Calculated properties

Crystal; System; Theory; Remark; Electron-impact ionization rate coefficient (Maxwellian electrons, kT = 2 eV) [m³/s]; Electron-impact ionization rate coefficient (Maxwellian electrons, kT = 3 eV) [m³/s]; Electron-impact ionization rate coefficient (Maxwellian electrons, kT = 5 eV) [m³/s]; Electron-impact ionization rate coefficient (Maxwellian electrons, kT = 10 eV) [m³/s]
gaseous RhCp(CO)(NMe3); name: carbonyl(cyclopentadienyl)(trimethylamine)rhodium; binary-encounter-Bethe (BEB) theory on G0W0 levels//ωB97X-D3(BJ); not checked against measurements; 2.6e-15; 1.3e-14; 6.3e-14; 2.7e-13
gaseous Si(NH2)(NMe2)2; name: amidobis(dimethylamido)silicon; binary-encounter-Bethe (BEB) theory on G0W0 levels//ωB97X-D3(BJ); not checked against measurements; 1.3e-15; 7.3e-15; 3.8e-14; 1.8e-13
gaseous TeCl(OiPr); name: chloro(isopropoxo)tellurium; binary-encounter-Bethe (BEB) theory on G0W0 levels//ωB97X-D3(BJ); not checked against measurements; 7.2e-16; 4.9e-15; 2.9e-14; 1.4e-13
gaseous Mo(O)EtCl; name: chloro(ethyl)oxomolybdenum; binary-encounter-Bethe (BEB) theory on G0W0 levels//ωB97X-D3(BJ); "not checked against measurements; a ground state's spin is unsure"; 7e-16; 4.5e-15; 2.5e-14; 1.2e-13
gaseous TiPhCl3; name: trichloro(phenyl)titanium; binary-encounter-Bethe (BEB) theory on G0W0 levels//ωB97X-D3(BJ); not checked against measurements; 6.5e-16; 5.6e-15; 3.7e-14; 1.9e-13
gaseous Ti(NH2); name: amidotitanium; binary-encounter-Bethe (BEB) theory on G0W0 levels//ωB97X-D3(BJ); not checked against measurements; 1.6e-15; 7e-15; 2.6e-14; 8.8e-14
gaseous MoOI2; name: diiodooxomolybdenum; binary-encounter-Bethe (BEB) theory on G0W0 levels//ωB97X-D3(BJ); not checked against measurements; 7.9e-16; 5.8e-15; 3.3e-14; 1.5e-13
gaseous CrO2H(NMe2); name: (dimethylamido)hydridodioxochromium; binary-encounter-Bethe (BEB) theory on G0W0 levels//ωB97X-D3(BJ); not checked against measurements; 2.1e-16; 2.1e-15; 1.6e-14; 9e-14